First-principles data

compound	system	method	remark	result
a-In-Ga-O (cation ratio In:Ga = 3:1)	O atom (bonded to 4 In at 2.18 to 2.31 Å) (the higher in coupling of 2 such), sample 2, generated by quenching, no defect introduced	HSE06 on r2SCAN geometries	such values missed their lab check; a learned potential made the glass	quadrupole coupling C_Q of ¹⁷O -2.78 MHz
amorphous InGaZnO_x (In/Ga/Zn molar ratio 1/2/1)	O atom (bonded to 1 In, 1 Ga and 2 Zn at 1.88 to 2.39 Å), sample 2, generated by quenching, no defect introduced	LAK on r2SCAN geometries	such values missed their lab check; a learned potential made the glass; the sign means little, as η is near 1	quadrupole coupling C_Q of ¹⁷O -2.00 MHz
amorphous InGaZnO_x (In/Ga/Zn molar ratio 3/1/2)	O atom (bonded to 3 Ga; 3.04 Å from the defect) at an O vacancy (charge +2; the missing O was bonded to 2 In and 1 Ga; nearest metals In at 2.3 Å, In at 2.4 Å, Ga at 2.6 Å, Zn at 3.4 Å and Ga at 3.5 Å)	r²SCAN	such values missed their lab check; a learned potential made the glass	quadrupole coupling C_Q of ¹⁷O 6.53 MHz; field-gradient asymmetry η 0.19
amorphous form of Ga2O3	O atom (bonded to 3 Ga at 1.79 to 1.90 Å), sample 1, generated by quenching, no defect introduced	LAK on r2SCAN geometries	such values missed their lab check; a learned potential made the glass	quadrupole coupling C_Q of ¹⁷O 4.81 MHz
amorphous In2O3	O atom (bonded to 4 In at 2.15 to 2.38 Å), defect-free, quenched sample 4	HSE06 on r2SCAN geometries	such values missed their lab check; a learned potential made the glass	quadrupole coupling C_Q of ¹⁷O -2.78 MHz
amorphous InGaZnO_x (In/Ga/Zn molar ratio 1/3/6)	O atom (bonded to 1 In, 1 Ga and 2 Zn; 2.81 Å from the defect) at an O vacancy (charge +2; the missing O was bonded to 1 In and 3 Zn; nearest metals Zn at 2.2 Å, In at 2.4 Å, Zn at 2.8 Å, Ga at 3.0 Å and Zn at 3.0 Å)	r²SCAN	such values missed their lab check; a learned potential made the glass	quadrupole coupling C_Q of ¹⁷O -2.95 MHz; field-gradient asymmetry η 0.88
amorphous InGaZnO4	O atom (bonded to 1 In, 1 Ga and 1 Zn; 3.39 Å from the defect) at an O vacancy holding one H (charge -1; as H on metal; the missing O was bonded to 3 In and 1 Ga; nearest metals Ga at 1.5 Å, Zn at 1.9 Å, Ga at 2.2 Å, Zn at 3.2 Å and Ga at 3.3 Å)	HSE06 on r2SCAN geometries	such values missed their lab check; a learned potential made the glass; metals trap two of the electrons, and in HSE06 such forms are almost never as stable as charge +1	quadrupole coupling C_Q of ¹⁷O 4.33 MHz
a-In-Ga-O (cation ratio In:Ga = 1:5)	O atom (bonded to 2 In and 2 Ga; 2.68 Å from the defect) at an O vacancy holding one H (charge +1; as H on metal; the missing O was bonded to 1 In and 2 Ga; nearest metals Ga at 1.8 Å, In at 2.2 Å, Ga at 2.3 Å, Ga at 3.4 Å and Ga at 3.7 Å)	LAK on r2SCAN geometries	such values missed their lab check; a learned potential made the glass	quadrupole coupling C_Q of ¹⁷O -3.05 MHz
a-In-Zn-O (cation ratio In:Zn = 1:5)	O atom (bonded to 2 In and 2 Zn at 1.93 to 2.20 Å), sample 2, generated by quenching, no defect introduced	HSE06 on r2SCAN geometries	such values missed their lab check; a learned potential made the glass; the sign means little, as η is near 1	quadrupole coupling C_Q of ¹⁷O 2.78 MHz
amorphous InGaZnO_x (In/Ga/Zn molar ratio 2/3/1)	O atom (bonded to 2 In, 1 Ga and 1 Zn; 3.94 Å from the defect) at an O vacancy (charge 0; the missing O was bonded to 1 In and 2 Ga; nearest metals Ga at 1.4 Å, Ga at 1.7 Å, In at 2.3 Å, Ga at 3.5 Å and Zn at 3.6 Å)	LAK on r2SCAN geometries	such values missed their lab check; a learned potential made the glass; the sign means little, as η is near 1	quadrupole coupling C_Q of ¹⁷O -2.21 MHz
amorphous InGaZnO_x (In/Ga/Zn molar ratio 3/1/1)	O atom (bonded to 3 In and 1 Zn; 2.85 Å from the defect) at interstitial H (charge -1; as H on metal; nearest metals Ga at 1.7 Å, In at 1.8 Å, Zn at 2.7 Å, In at 3.2 Å and In at 3.3 Å)	HSE06 on r2SCAN geometries	such values missed their lab check; a learned potential made the glass; usually not the lowest form at this charge	quadrupole coupling C_Q of ¹⁷O -1.54 MHz
amorphous InGaZnO_x (In/Ga/Zn molar ratio 3/2/1)	O atom (bonded to 4 In at 2.10 to 2.26 Å), sample 2, generated by quenching, no defect introduced	HSE06 on r2SCAN geometries	such values missed their lab check; a learned potential made the glass	quadrupole coupling C_Q of ¹⁷O 2.79 MHz
amorphous InGaZnO_x (In/Ga/Zn molar ratio 1/3/2)	O atom (neighbours Ga at 1.85 Å (which has 4 O), Ga at 1.88 Å (4 O), In at 2.12 Å (5 O); 3.12 Å from the defect) at an O vacancy (charge +2; the missing O was bonded to 1 In and 2 Ga; nearest metals Ga at 2.2 Å, In at 2.6 Å, Ga at 3.0 Å, Zn at 3.4 Å and In at 3.5 Å)	r²SCAN	such values missed their lab check; a learned potential made the glass; includes a lasting rearrangement of the glass	quadrupole coupling C_Q of ¹⁷O 4.00 MHz; field-gradient asymmetry η 0.17
a-In-Zn-O (cation ratio In:Zn = 5:1)	O atom (bonded to 3 In and 1 Zn; 3.17 Å from the defect) at an O vacancy holding one H (charge +1; as H on metal; the missing O was bonded to 3 In; nearest metals In at 2.1 Å, In at 2.3 Å, In at 2.5 Å, In at 3.1 Å and In at 3.2 Å)	HSE06 on r2SCAN geometries	such values missed their lab check; a learned potential made the glass	quadrupole coupling C_Q of ¹⁷O 1.35 MHz
amorphous In-Ga oxide (In:Ga = 1:2)	O atom (bonded to 1 In and 2 Ga; 3.96 Å from the defect) at an O vacancy holding one H (charge -1; as H on metal; the missing O was bonded to 2 In and 1 Ga; nearest metals Ga at 1.5 Å, In at 2.0 Å, In at 2.4 Å, Ga at 3.0 Å and Ga at 3.4 Å)	LAK on r2SCAN geometries	such values missed their lab check; a learned potential made the glass; metals trap two of the electrons, and in HSE06 such forms are almost never as stable as charge +1	quadrupole coupling C_Q of ¹⁷O -5.04 MHz
amorphous InGaZnO_x (In/Ga/Zn molar ratio 5/1/3)	O atom (bonded to 3 In; 2.70 Å from the defect) at interstitial H (charge -1; as a hydroxyl; nearest metals Zn at 2.6 Å, In at 2.6 Å, Zn at 3.0 Å, In at 3.0 Å and In at 3.2 Å)	r²SCAN	such values missed their lab check; a learned potential made the glass; it may ionize in a larger cell; metals trap two of the electrons, and in HSE06 such forms are almost never as stable as charge +1; includes a lasting rearrangement of the glass	quadrupole coupling C_Q of ¹⁷O 6.04 MHz; field-gradient asymmetry η 0.50